At the DFT-PBEsol level, ordered PbZr0.5Ti0.5O3 (P4/mmm) (remark: doubtful) shows an average electron effective mass of 0.75 mₑ.

At the DFT-r2SCAN level, KLaSn2O6 (Amm2) shows an average electron effective mass of 0.22 mₑ.

At the DFT-PBE level, ordered In0.5Ga0.25Al0.25As (Pmm2) (under biaxial strain of -0.8% in the (100) plane) shows an average electron effective mass of 0.04 mₑ.

At the DFT-PBEsol level, SnTiSi2O8 (Immm) (remark: doubtful) shows an average electron effective mass of 1.93 mₑ.

According to DFT-PBE, cubic perovskite rubidium lead bromide (pressurized to 6 GPa) has an average electron effective mass of 0.13 mₑ.

At the DFT-PBEsol level, B2Al5As5Sb2 (R3m) shows an average electron effective mass of 0.39 mₑ.

According to DFT-PBEsol, InSc2N3 (P-3m1) ([0001] axis strained uniaxially by -2%) has an average electron effective mass of 0.51 mₑ.

According to PBE+D3(BJ), ordered Ba0.5Sr0.5F2 (P4/mmm) has an average electron effective mass of 0.53 mₑ.

According to DFT-PBE, Ag3Na3K2Se4 (Cm) (under biaxial strain of -2% in the (001) plane) has an average electron effective mass of 0.26 mₑ.

According to DFT-PBEsol, MgZn5O6 (Cm) has an average electron effective mass of 0.18 mₑ.

According to DFT (LDA), InAl2Sb3 (P3m1) has an average electron effective mass of 0.15 mₑ.

Experimentally, SiC (phase not stated) has an electron mass of 0.6 m_e. At the GFN1-xTB (tight binding) level, 8H-silicon carbide (P6_3mc) shows an average electron effective mass of 0.54 mₑ.

According to DFT-PBEsol, ordered Ge0.25Si0.75O2 (P2/m) has an average electron effective mass of 0.44 mₑ.

At the DFT-PBE level, lithium zinc phosphide (LiZnP) (F-43m) ([110] axis strained uniaxially by +1.5%) shows an average electron effective mass of 0.33 mₑ.

At the vdW-DF-cx level, Al2BN3 (P3m1) (pressurized to 8 GPa) (remark: doubtful) shows an average electron effective mass of 0.56 mₑ.

At the RPBE level, ZnSiCS (P3m1) shows an average electron effective mass of 0.37 mₑ.